Compound; Space group; System; Theory; Remark; Result
RhI* + * → Rh* + I* on Rh(111), with * a surface site; -; -; r2SCAN+rVV10//rev-vdW-DF2; "the same calculation in rev-vdW-DF2 missed its lab check; the slab's lower magnetic state isn't used"; activation energy from the adsorbed reactant 0.17 eV
aluminium nitride; P63mc, no. 186; ordered substitutional alloy with Y occupying 1/8 of the Al sites, wurtzite, charge-neutral Al7YN8 supercell, space group P3m1, uniaxial tension along [0001], other stress components relaxed; r2SCAN; "not checked against measurements; earlier instabilities weren't tested"; "tensile σ_ideal (first true-stress peak) 30.1 GPa; critical engineering strain εc at peak tensile stress 12.5 %; change in ideal tensile strength relative to the pure host -29.5 %"
conversion of adsorbed cyclopentadiene to surface-bound cyclopentadienyl and atomic hydrogen on the Co/Si-terminated (110) face of CoSi2; -; -; rev-vdW-DF2; this method missed its lab check; "activation energy from the adsorbed reactant 0.86 eV; apparent activation energy relative to the gas-phase reactant -0.72 eV"
Ta cluster with 2 atoms on W(110); -; most favorable lying-down configuration; r2SCAN+rVV10; -; "closest Ta···Ta contact within the cluster 2.70 angstrom; min. distance to a surface tungsten atom 2.55 angstrom; qB(cluster) 0.48 e; cluster net spin magnetic moment from Hirshfeld analysis 0.0 Bohr magnetons; cluster–substrate binding energy excluding the relaxation of the detached cluster (positive = bound) 12.55 eV"
monoclinic HfO2; P21/c; interstitial B, in the lowest form on its migration path; r2SCAN; "a rival form or path lies close; not checked against measurements"; "relaxation volume in charge state +3 with the Fermi level at the valence band maximum 5.6 Å³; relaxation volume ΔV_rel of the +3 charge state, Fermi energy at the conduction band edge 8.2 Å³"
single Mo atom on freestanding 1T-ZrS2 monolayer with one S vacancy in the top S layer; -; binding site reached from above the sheet; r2SCAN+rVV10; this method missed its lab check; atom height above the monolayer mid-plane 2.06 angstrom
interstitially incorporated Cu in amorphous Y2Si2O7; -; EF at midgap; PBEsol on r2SCAN geometries; "not checked against measurements; a learned potential made the glass"; stable charge state q 1 e
amorphous Zn2SiO4; -; reaction Zn-O + H2O → Zn-OH + H-O of one molecule with one Zn-O bond, at one 1.93 Å bond picked for a low transition state, with the attacked Zn bonded to 4 O, and the leaving O to 1 Si and 2 Zn at angles of 107° and 117° to the bond; r2SCAN+rVV10; "barely checked against measurements; a learned potential made the glass; other bonds change too; probably about 0.2 eV too low, to judge by coupled cluster on molecules; the search is unsure in glasses with a metal; the attacked bond doesn't fully break"; energy of the transition state with respect to the separated reactants (free molecule and glass) -0.83 eV
gallium zinc oxide (amorphous, 2 Ga per 1 Zn); -; "O atom (bonded to 2 Ga and 1 Zn; 2.34 Å from the defect) at an O vacancy holding one H (charge -1; as H on metal; the missing O was bonded to 3 Ga; nearest metals Ga at 1.9 Å, Ga at 1.9 Å, Ga at 2.3 Å, Zn at 3.2 Å and Ga at 3.3 Å)"; r2SCAN; "such values missed their lab check; a learned potential made the glass; metals trap two of the electrons, and in HSE06 such forms are almost never as stable as charge +1; the sign means little, as η is near 1"; "C_Q(¹⁷O) 3.98 MHz; quadrupolar asymmetry parameter ηQ 0.93"
amorphous SiCN:H with a hydrogen content of 21 at.% (simulation cell Si46N32C26H28); -; one Kr atom, bottleneck ring of one model cell (9 Si, 4 C, 5 N), center-to-nearest-atom distance 1.28 Å in the undisturbed glass, minimum contact distance 2.17 Å (Kr···H); r2SCAN+rVV10; the glass is a bond-switching model; "jump length across the barrier 6.2 angstrom; largest net host-atom displacement for the hop across the barrier 0.5 angstrom; diffusion barrier of that individual hop from its less stable site, with coarser settings 2.10 eV; energy barrier for that single jump from its lower-energy side at coarser settings 3.14 eV"
Y + Tl system (two neutral atoms in free space); -; state: lowest found, energy reference: free atoms; scalar-relativistic CCSD(T); not checked against measurements; "pair interaction energy at an interatomic distance of 0.45 Å 5160.5 eV; pair interaction energy at an interatomic distance of 0.5 Å 3679.0 eV; pair interaction energy at an interatomic distance of 0.6 Å 2015.5 eV; pair interaction energy at an interatomic distance of 0.7 Å 1186.3 eV; pair interaction energy at an interatomic distance of 0.8 Å 716.8 eV; pair interaction energy at an interatomic distance of 0.9 Å 440.5 eV"
a-InGaZnO4 (cooling rate 270 K/ps); -; "H atom (of a hydroxyl; nearest O at 1.006 and 1.55 Å; its O has Zn at 1.99 Å (which has 4 O), In at 2.17 Å (6 O), In at 2.45 Å (6 O)) at interstitial H (charge -1; as a hydroxyl; nearest metals Ga at 2.5 Å, Zn at 2.6 Å, Zn at 2.7 Å, In at 2.7 Å and Zn at 2.8 Å)"; r2SCAN; "such values missed their lab check, which had only other elements; a learned potential made the glass; it may ionize in a larger cell; metals trap two of the electrons, and in HSE06 such forms are almost never as stable as charge +1; includes a lasting rearrangement of the glass"; "C_Q (e²qQ/h) of ²H 0.177 MHz; quadrupolar asymmetry parameter ηQ 0.03"